## magnesium ruthenium oxide MgRuO4 [P2/c]
optB86b-vdW results
calculated energy gap: 0.0 eV

## Fe5Sn intermetallic [C2/m], (100) slab, 14.3 Å thick film
HSE06 results
remark: doubtful: it includes the strain energy of another functional's geometry
surface formation energy: 1.9 J/m2

## barium gadolinium palladium oxide BaGd2PdO5 [P4/mbm]
PBEsol results
largest on-site spin moment: 6.832 μB

## zirconium tin selenide Zr2Sn3Se10 [C2/m]
rVV10 results
V/N: 27 A^3/atom

## FeAl6 [Cmcm], Sn substituting for Al (site 1 of 3), 1 in 24
PBEsol results
substitutional energy: 1.0 eV

## lutetium bismuth oxide Lu2BiO2 [I4/mmm]
PBEsol results
DOS near E_F (about ±0.2 eV): 0.107 states/eV per atom
G_VRH: 37.10 GPa
VRH Young's modulus: 96.27 GPa
elastic tensor component C11: 147.3 GPa
elastic tensor component C12: 84.24 GPa
elastic tensor component C13: 35.42 GPa

## SrTaIr2Al [I-4m2]
PBEsol results
B_0: 139 GPa

## beryllium cadmium oxide BeCdO2 [I-42d], (110) slab, 4.9 Å thick film
TASK results
electron affinity χ: 2.4 eV

## ordered Cd0.5Zn0.5Se [I-42d], Sb_Se, sublattice concentration 1/16
r2SCAN+D4 results
remark: doubtful
total spin magnetic moment of the cell: 0.333 μB
largest on-site spin moment: 0.091 μB

## Al2As2GaP [Immm]
SevenNet-l3i5 (machine-learned potential) results
V/N: 18 A^3/atom

## strontium lanthanum indium nitride SrLa2InN [P4/mmm]
r2SCAN results
DOS near E_F (about ±0.4 eV): 0.496 states/eV per atom

## BiIn2SbTe6, two-dimensional crystal
r2SCAN results
remark: doubtful
electron affinity χ: 4.7 eV

## gold bismuth telluride AuBiTe [P213], (001) slab, 6.9 Å thick film
HSE06 results
calculated energy gap: 0.6 eV

## As2MgPd7Te2 [I4/mmm], Si_As, sublattice concentration 1/4
optB88-vdW results
remark: doubtful: it includes the strain energy of another functional's geometry
substitutional energy: -0.1 eV

## WAl5 intermetallic [P6322], Cr_W, sublattice concentration 1/6
MACE-MPA-0 (machine-learned potential) results
substitutional energy: 0.9 eV

## (11-20)-oriented ordered MgSe0.5Te0.5 surface [P3m1], 11.0 Å thick film
HISS results
electron affinity χ: 3.0 eV

## Sc2Te3 [R-3c], (0001) surface, 13.2 Å film
HISS+SOC results
calculated energy gap: 1.1 eV

## Sc5GeS5 [C2/m], Cl substituting for S (site 2 of 3), 1 in 20
r2SCAN+SOC results
remark: doubtful: it includes the strain energy of another functional's geometry
substitutional energy: 0.6 eV

## ZrPd2Ag intermetallic [P4/mmm], (110) slab, 9.7 Å thick film
HSE06 results
calculated energy gap: 0.0 eV

## CaInN, (100) film, about 11 Å thick (on the ordered crystal's own axes)
HSE06 results
DOS near E_F (about ±0.2 eV): 0.111 states/eV per atom

## vanadium manganese telluride VMn3Te8, Cr_Mn in a sheet, sublattice concentration 1/9
r2SCAN+rVV10 results
largest on-site spin moment: 3.617 μB

## tantalum tungsten molybdenum silicide Ta2W2MoSi10 [Fmm2]
r2SCAN results
unit-cell parameter a: 4.581 angstrom
b lattice parameter: 7.932 angstrom
c-axis length: 22.83 angstrom

## Pt5Ag intermetallic [Cmmm]
vdW-DF-C09 results
DOS near E_F (about ±0.2 eV): 1.150 states/eV per atom

## MnFe6PtNi2 intermetallic [P4mm]
SevenNet-0 (machine-learned potential) results
elastic tensor component C44: 92.49 GPa
polycrystalline Poisson's ratio ν (Hill average): 0.332